| Crystal | System | Functional | Remark | Bader charge of the attacked Si [e] | Bader charge of the leaving N [e] | Bader charge of the molecule's O [e] | Bader charge of the transferred H [e] |
|---|---|---|---|---|---|---|---|
| a-SiN:H with 20 at.% H (Si44N62H26 model) | reaction Si-N + CH3OH → Si-OCH3 + H-N of one molecule with one Si-N bond, at one 1.76 Å bond picked as typical, with the attacked Si bonded to 4 N, and the leaving N to 3 Si at angles of 120° and 122° to the bond, in the product | r2SCAN+rVV10 | the glass is a bond-switching model; the attacked bond doesn't fully break | 3.11 | -1.98 | -1.38 | 0.43 |